Computed values

[r2SCAN + harmonic transition-state theory] ZrSi2 (space group Cmcm), interstitial P (P_i) diffusion, parallel to [100], the direction of highest diffusivity, in P2 gas at 1 bar, treated as a dilute solid solution with no compound phases, at equilibrium P replaces one Si and pushes it off its site (remark: not checked against measurements; one saddle of the network is mostly a move of host atoms, with an assumed prefactor; a lower path may have been missed): log₁₀ of the permeability Φ (atoms m⁻¹ s⁻¹) at 100 °C = -24.3, log₁₀ of the permeability Φ (atoms m⁻¹ s⁻¹) at 400 °C = -5.7, log₁₀ of the permeability Φ (atoms m⁻¹ s⁻¹) at 800 °C = 3.0
[r2SCAN+rVV10 + harmonic transition-state theory on rescaled r2SCAN geometries and vibrations] HfC (space group Fm-3m), F migration by the interstitial mechanism, at rest F takes a site of C and pushes that atom out, under 1 bar each of HF and H2, as if the solution stayed dilute and no compound formed (remark: not checked against measurements; reaching this path from the most stable site may cost more): log₁₀ of the permeability Φ (atoms m⁻¹ s⁻¹) at 100 °C = -58.2, log₁₀ of the permeability Φ (atoms m⁻¹ s⁻¹) at 400 °C = -24.3, log₁₀ of the permeability Φ (atoms m⁻¹ s⁻¹) at 800 °C = -8.5
[RPBE + harmonic transition-state theory] Co (space group P6_3/mmc), interstitial P (P_i) diffusion, ferromagnetic, along the fastest direction, lying in the (001) plane, at 1 bar P2, assuming a dilute solution with no compound formation (remark: not checked against measurements): log₁₀ of the permeability Φ (atoms m⁻¹ s⁻¹) at 100 °C = -2.4, log₁₀ of the permeability Φ (atoms m⁻¹ s⁻¹) at 400 °C = 6.9, log₁₀ of the permeability Φ (atoms m⁻¹ s⁻¹) at 800 °C = 11.3
[r2SCAN+rVV10 + harmonic transition-state theory on rescaled r2SCAN geometries and vibrations] TiSi2 (space group Cmcm), interstitial S (S_i) diffusion, S kicks out Si and occupies its site en route, parallel to [001], the direction of fastest transport, in 1 bar S2, dilute-solution approximation, ignoring compound precipitation (remark: not checked against measurements; an unconverged hop may be higher): log₁₀ of the permeability Φ (atoms m⁻¹ s⁻¹) at 100 °C = -50.9, log₁₀ of the permeability Φ (atoms m⁻¹ s⁻¹) at 400 °C = -20.5, log₁₀ of the permeability Φ (atoms m⁻¹ s⁻¹) at 800 °C = -6.3
[PBEsol + harmonic transition-state theory on rescaled r2SCAN geometries and vibrations] Ni2Al3 (space group P-3m1), interstitial B (B_i) diffusion, B replacing Ni at rest, the Ni atom expelled, fastest in-plane direction of (001), 1 bar B2H6 + 1 bar H2, ideal dilute solution, no compound phase (remark: not checked against measurements; the lowest interstitial has a host atom off its site, which may take a high barrier to reach; in the undisturbed crystal it would dissolve less, bind to vacancies more strongly and perhaps move faster; reaching this path from the most stable site may cost more; beyond the dilute limit, so only a formal value): log₁₀ of the permeability Φ (atoms m⁻¹ s⁻¹) at 800 °C = 17.6
[r2SCAN + harmonic transition-state theory] OsAl (space group Pm-3m), interstitial Br (Br_i) diffusion, at 1 bar Br2, assuming a dilute solution and no compound formation (remark: not checked against measurements; the small cell strains the interstitial, raising its energy; the small cell strains the saddle, raising its energy): log₁₀ of the permeability Φ (atoms m⁻¹ s⁻¹) at 100 °C = -109.1, log₁₀ of the permeability Φ (atoms m⁻¹ s⁻¹) at 400 °C = -52.8, log₁₀ of the permeability Φ (atoms m⁻¹ s⁻¹) at 800 °C = -26.6
[r2SCAN + harmonic transition-state theory] V2N (space group P-31m), interstitial B (B_i) diffusion, in the (001) plane, along the fastest direction, B2H6 and H2 at 1 bar each, hypothetical dilute solid solution with no compound phases (remark: not checked against measurements; the lowest interstitial has a host atom off its site, which may take a high barrier to reach; in the undisturbed crystal it would dissolve less, bind to vacancies more strongly and perhaps move faster; one saddle of the network is mostly a move of host atoms, with an assumed prefactor; beyond the dilute limit, so only a formal value): log₁₀ of the permeability Φ (atoms m⁻¹ s⁻¹) at 400 °C = 5.1, log₁₀ of the permeability Φ (atoms m⁻¹ s⁻¹) at 800 °C = 13.5
[RPBE + harmonic transition-state theory on rescaled r2SCAN geometries and vibrations] VC (space group Fm-3m), interstitial B (B_i) diffusion, p(B2H6) = p(H2) = 1 bar, assuming a dilute solution and no compound formation (remark: not checked against measurements; run without spin, though r2SCAN would give the crystal moments; beyond the dilute limit, so only a formal value): log₁₀ of the permeability Φ (atoms m⁻¹ s⁻¹) at 800 °C = 10.2
[r2SCAN+rVV10 + harmonic transition-state theory on rescaled r2SCAN geometries and vibrations] Ag (space group Fm-3m), interstitial C (C_i) diffusion, p(CH4) = p(H2) = 1 bar, assuming a dilute solution and no compound formation (remark: the same calculation in r2SCAN missed its lab check on diffusivities): log₁₀ of the permeability Φ (atoms m⁻¹ s⁻¹) at 100 °C = -49.2, log₁₀ of the permeability Φ (atoms m⁻¹ s⁻¹) at 400 °C = -14.3, log₁₀ of the permeability Φ (atoms m⁻¹ s⁻¹) at 800 °C = 2.1
[r2SCAN+rVV10 + harmonic transition-state theory on rescaled r2SCAN geometries and vibrations] CoAl (space group Pm-3m), interstitial Br (Br_i) diffusion, at 1 bar Br2, assuming a dilute solution and no compound formation (remark: not checked against measurements; run without spin, though r2SCAN would give the crystal moments; the small cell strains the interstitial, raising its energy; the small cell strains the saddle, raising its energy): log₁₀ of the permeability Φ (atoms m⁻¹ s⁻¹) at 100 °C = -130.4, log₁₀ of the permeability Φ (atoms m⁻¹ s⁻¹) at 400 °C = -64.5, log₁₀ of the permeability Φ (atoms m⁻¹ s⁻¹) at 800 °C = -34.0
[RPBE + harmonic transition-state theory on rescaled r2SCAN geometries and vibrations] Mo2C (space group Pbcn), interstitial F (F_i) diffusion, fastest direction: [001], at 1 bar HF and 1 bar H2, dilute limit, compound formation neglected (remark: not checked against measurements): log₁₀ of the permeability Φ (atoms m⁻¹ s⁻¹) at 100 °C = -37.6, log₁₀ of the permeability Φ (atoms m⁻¹ s⁻¹) at 400 °C = -13.2, log₁₀ of the permeability Φ (atoms m⁻¹ s⁻¹) at 800 °C = -1.7
[RPBE + harmonic transition-state theory on rescaled r2SCAN geometries and vibrations] ZrB2 (space group P6/mmm), interstitial Cl (Cl_i) diffusion, ∥ [001] (fastest axis), P_Cl2 = 1 bar, hypothetical dilute solid solution with no compound formed (remark: not checked against measurements): log₁₀ of the permeability Φ (atoms m⁻¹ s⁻¹) at 100 °C = -146.8, log₁₀ of the permeability Φ (atoms m⁻¹ s⁻¹) at 400 °C = -73.5, log₁₀ of the permeability Φ (atoms m⁻¹ s⁻¹) at 800 °C = -39.5
[r2SCAN + harmonic transition-state theory] MoN (space group Pnma), interstitial S (S_i) diffusion, S on the N site with that atom kicked out in the ground state, along the fastest diffusion direction, [010], H2S and H2 at 1 bar each, assuming a dilute solution and no compound formation (remark: not checked against measurements; the defect's cell may have distorted, which slightly raises its energy; the small cell strains the interstitial, raising its energy; the barrier along one axis is at rougher settings; a lower path may have been missed): log₁₀ of the permeability Φ (atoms m⁻¹ s⁻¹) at 100 °C = -99.4, log₁₀ of the permeability Φ (atoms m⁻¹ s⁻¹) at 400 °C = -46.5, log₁₀ of the permeability Φ (atoms m⁻¹ s⁻¹) at 800 °C = -21.9
[RPBE + harmonic transition-state theory on rescaled r2SCAN geometries and vibrations] Hf (space group P6_3/mmc), interstitial F (F_i) diffusion, highest-D direction, near-isotropic, exposed to F2 at 1 bar, Henrian behavior and no compound precipitation assumed (remark: not checked against measurements; beyond the dilute limit, so only a formal value): log₁₀ of the permeability Φ (atoms m⁻¹ s⁻¹) at 100 °C = 42.0, log₁₀ of the permeability Φ (atoms m⁻¹ s⁻¹) at 400 °C = 31.4, log₁₀ of the permeability Φ (atoms m⁻¹ s⁻¹) at 800 °C = 26.5
[RPBE + harmonic transition-state theory on rescaled r2SCAN geometries and vibrations] RhSi (space group Pnma), Br migration by the interstitial mechanism, at rest Br takes a site of Si and pushes that atom out, in the fastest direction, along [010], under 1 bar each of HBr and H2, as if the solution stayed dilute and no compound formed (remark: not checked against measurements; the lowest interstitial has a host atom off its site, which may take a high barrier to reach; the small cell strains the interstitial, raising its energy; the small cell strains the saddle, raising its energy; a lower path may have been missed): log₁₀ of the permeability Φ (atoms m⁻¹ s⁻¹) at 100 °C = -91.7, log₁₀ of the permeability Φ (atoms m⁻¹ s⁻¹) at 400 °C = -43.3, log₁₀ of the permeability Φ (atoms m⁻¹ s⁻¹) at 800 °C = -20.8
[r2SCAN+rVV10 + harmonic transition-state theory on rescaled r2SCAN geometries and vibrations] Ti2N (space group P4_2/mnm), interstitial S (S_i) diffusion, parallel to [001], the direction of highest diffusivity, in S2 gas at 1 bar, treated as a dilute solid solution with no compound phases, at equilibrium S replaces one N and pushes it off its site (remark: not checked against measurements; the lowest interstitial has a host atom off its site, which may take a high barrier to reach; in the undisturbed crystal it would dissolve less, bind to vacancies more strongly and perhaps move faster; one saddle of the network is mostly a move of host atoms, with an assumed prefactor; reaching this path from the most stable site may cost more; beyond the dilute limit, so only a formal value): log₁₀ of the permeability Φ (atoms m⁻¹ s⁻¹) at 100 °C = 20.4, log₁₀ of the permeability Φ (atoms m⁻¹ s⁻¹) at 400 °C = 18.8, log₁₀ of the permeability Φ (atoms m⁻¹ s⁻¹) at 800 °C = 18.1
[r2SCAN+rVV10 + harmonic transition-state theory on rescaled r2SCAN geometries and vibrations] TaSi2 (space group P6222), S migration by the interstitial mechanism, at rest S takes a site of Si and pushes that atom out, in the fastest direction, along [001], under 1 bar of S2, as if the solution stayed dilute and no compound formed (remark: not checked against measurements; one saddle of the network is mostly a move of host atoms, with an assumed prefactor; reaching this path from the most stable site may cost more): log₁₀ of the permeability Φ (atoms m⁻¹ s⁻¹) at 100 °C = -53.6, log₁₀ of the permeability Φ (atoms m⁻¹ s⁻¹) at 400 °C = -22.2, log₁₀ of the permeability Φ (atoms m⁻¹ s⁻¹) at 800 °C = -7.6
[PBEsol + harmonic transition-state theory on rescaled r2SCAN geometries and vibrations] RuSi (space group Pm-3m), interstitial Br (Br_i) diffusion, Br kicks out Si and occupies its site during migration, P_Br2 = 1 bar, extrapolated from infinite dilution, ignoring compound phases (remark: not checked against measurements; the small cell strains the interstitial, raising its energy; the small cell strains the saddle, raising its energy; one saddle of the network is mostly a move of host atoms, with an assumed prefactor; the barrier differs much at the rougher settings that chose the path): log₁₀ of the permeability Φ (atoms m⁻¹ s⁻¹) at 100 °C = -136.2, log₁₀ of the permeability Φ (atoms m⁻¹ s⁻¹) at 400 °C = -67.6, log₁₀ of the permeability Φ (atoms m⁻¹ s⁻¹) at 800 °C = -35.8
[r2SCAN+rVV10 + harmonic transition-state theory on rescaled r2SCAN geometries and vibrations] W (space group Im-3m), interstitial Ar (Ar_i) diffusion, argon pressure of 1 bar, dilute limit assumed, ignoring compound formation (remark: not checked against measurements; the small cell strains the interstitial, raising its energy; the small cell strains the saddle, raising its energy): log₁₀ of the permeability Φ (atoms m⁻¹ s⁻¹) at 100 °C = -196.7, log₁₀ of the permeability Φ (atoms m⁻¹ s⁻¹) at 400 °C = -102.4, log₁₀ of the permeability Φ (atoms m⁻¹ s⁻¹) at 800 °C = -58.6
[RPBE + harmonic transition-state theory on rescaled r2SCAN geometries and vibrations] RuO2 (space group P4_2/mnm), interstitial P (P_i) diffusion, parallel to the (001) plane, where diffusion is fastest, p(P2) = 1 bar, dilute limit, compound formation neglected (remark: not checked against measurements; run without spin, though r2SCAN would give the crystal moments; one saddle of the network is mostly a move of host atoms, with an assumed prefactor; a lower path may have been missed; beyond the dilute limit, so only a formal value): log₁₀ of the permeability Φ (atoms m⁻¹ s⁻¹) at 100 °C = -1.2
[r2SCAN + harmonic transition-state theory] Mo3Si (space group Pm-3n), Br migration by the interstitial mechanism, under 1 bar of Br2, as if the solution stayed dilute and no compound formed (remark: not checked against measurements; the small cell strains the interstitial, raising its energy; the small cell strains the saddle, raising its energy): log₁₀ of the permeability Φ (atoms m⁻¹ s⁻¹) at 100 °C = -121.4, log₁₀ of the permeability Φ (atoms m⁻¹ s⁻¹) at 400 °C = -59.7, log₁₀ of the permeability Φ (atoms m⁻¹ s⁻¹) at 800 °C = -31.1
[PBEsol + harmonic transition-state theory on rescaled r2SCAN geometries and vibrations] TaN (space group P-6m2), interstitial S (S_i) diffusion, S replacing N at rest, the N atom expelled, fastest in-plane direction of (001), under 1 bar of S2 gas, ideal dilute solution, no compound phase (remark: not checked against measurements; the small cell strains the interstitial, raising its energy; the small cell strains the saddle, raising its energy; a lower path may have been missed): log₁₀ of the permeability Φ (atoms m⁻¹ s⁻¹) at 100 °C = -122.6, log₁₀ of the permeability Φ (atoms m⁻¹ s⁻¹) at 400 °C = -60.3, log₁₀ of the permeability Φ (atoms m⁻¹ s⁻¹) at 800 °C = -31.4